Calculated properties

compound, symmetry, system, functional, remark, result, experimental value
orthorhombic Ba2SrTi3O9, "Cmmm, no. 65", -, MACE-MPA-0 (machine-learned potential), without LO-TO splitting, highest zone-center phonon 733 cm-1, -
tin(IV) sulfide (SnS2), -, "free-standing 2D crystal, biaxially strained in plane by +1.5%", PET-MAD-S 1.6 (machine-learned potential), -, "energy relative to the unstrained cell 5.280 meV/atom; mean in-plane stress, positive in tension 1.407 N/m", -
hexagonal stannic oxide (SnO2), "P63/mmc, no. 194", -, PBEsol, -, formation energy -1.24 eV/atom, "SnO2 (tetragonal, P42/mnm): formation enthalpy = -580.7 kJ/mol (298 K)"
trigonal VPtSe2Te2, "P3m1, no. 156", -, rev-vdW-DF2, -, density 7.820 g/cm³; mean distance to the nearest neighbour 2.601 Å; lattice constant a 3.805 Å; lattice constant c 11.16 Å; mean distance from the V site to its 6 nearest neighbours 2.648 Å, -